Compound	Symmetry	Case	Theory	Remark	Result
ThCoGa4	Cmcm	-3% uniaxial strain along [001]	r²SCAN+SOC	doubtful: the k-mesh, or the interpolation on it, may be too coarse	D(E) averaged from about 0.4 eV below to about 0.4 eV above EF 0.382 states/eV per atom
MnCuCo2Pt2Ni2	#123	-	r2SCAN meta-GGA	-	D(E) averaged from about 0.4 eV below to about 0.4 eV above EF 0.742 states/eV per atom; degree of spin polarisation around EF -48.13 %; largest atomic spin magnetic moment 3.706 Bohr magnetons
Hf3TaSe7Te	#156	-3% uniaxial deformation along [0001]	GGA-PBE	-	D(E) averaged from about 0.4 eV below to about 0.4 eV above EF 0.284 states/eV per atom
CrFePtPd	#25	-	vdW-DF-cx	-	D(E) averaged from about 0.4 eV below to about 0.4 eV above EF 0.940 states/eV per atom; largest atomic spin magnetic moment 2.874 Bohr magnetons
Mo3Si5C8	#156	(0001) plane strained biaxially by +1.5%	DFT-LDA	-	D(E) averaged from about 0.4 eV below to about 0.4 eV above EF 0.411 states/eV per atom; strain energy per atom 6.108 meV per atom; mean in-plane stress σ∥ (positive = tensile) 6.801 GPa
MoAl5	#167	-	DFT-LDA	-	D(E) averaged from about 0.4 eV below to about 0.4 eV above EF 0.258 states/eV per atom
Hf3TaTi2N6	#12	-	DFT-LDA	-	D(E) averaged from about 0.4 eV below to about 0.4 eV above EF 0.419 states/eV per atom
Nb8C3N5	#47	(001) plane strained biaxially by +1%	GGA-PBE	-	D(E) averaged from about 0.4 eV below to about 0.4 eV above EF 0.429 states/eV per atom; mean in-plane stress σ∥ (positive = tensile) 4.473 GPa
MoWO4	#7	cell parameters taken from HfWO4	GGA-PBE	-	D(E) averaged from about 0.4 eV below to about 0.4 eV above EF 0.699 states/eV per atom
Cu3Se2Te	#156	+2% biaxial (0001) strain at constant perpendicular cell length	GGA-PBEsol	-	D(E) averaged from about 0.4 eV below to about 0.4 eV above EF 0.353 states/eV per atom; strain energy per atom 7.357 meV per atom; mean in-plane stress σ∥ (positive = tensile) 2.886 GPa
W2NbCrN4	#156	(0001) plane strained biaxially by -2%	r2SCAN meta-GGA	-	D(E) averaged from about 0.4 eV below to about 0.4 eV above EF 0.434 states/eV per atom; mean in-plane stress σ∥ (positive = tensile) -16.42 GPa
Hf3Zr2S5Te5	P3m1	+1% biaxial strain in the (0001) plane	r²SCAN+D3(BJ)	doubtful	D(E) averaged from about 0.4 eV below to about 0.4 eV above EF 0.147 states/eV per atom
Ta3AlC2 MAX phase	-	-	GGA-PBE	-	D(E) averaged from about 0.4 eV below to about 0.4 eV above EF 0.194 states/eV per atom
TaW3Mo2N6	#156	(0001) plane strained biaxially by -1.6%	GGA-PBEsol	-	D(E) averaged from about 0.4 eV below to about 0.4 eV above EF 0.471 states/eV per atom; strain energy per atom 12.05 meV per atom; mean in-plane stress σ∥ (positive = tensile) -12.04 GPa
Cu2V3S6Te	#189	-	DFT-LDA	-	D(E) averaged from about 0.4 eV below to about 0.4 eV above EF 0.424 states/eV per atom
TaNb3N4	C2	C2 order with 44% unlike pairs	GGA-PBE	-	D(E) averaged from about 0.4 eV below to about 0.4 eV above EF 0.108 states/eV per atom